Within r2SCAN, Mn5Ga3Ge2 in Cmcm is found to have a density of 6.84 g/cm3, an E$_{hull}$ (compound itself excluded from the hull) of 86 meV/atom, a cohesion energy of 3.36 eV/atom and a N(E$_{F}$) of 0.63 per eV per atom.

K$_{2}$ZnSe$_{2}$ in Ibam, No. 72 was studied in r2SCAN, where its density equals 3.40 g/cm3, its E$_{hull}$ (compound itself excluded from the hull) equals -48 meV/atom and its cohesion energy equals 2.88 eV/atom.

Within r2SCAN, TlBiSi2O6 in P-1 is found to have a density of 5.96 g/cm3 and a cohesion energy of 5.31 eV/atom.

Within r2SCAN, V$_{5}$B$_{6}$ in Pmma, No. 51 is found to have a density of 5.59 g/cm3, an E$_{hull}$ (compound itself excluded from the hull) of 9 meV/atom, a cohesion energy of 6.39 eV/atom and a N(E$_{F}$) of 0.33 per eV per atom.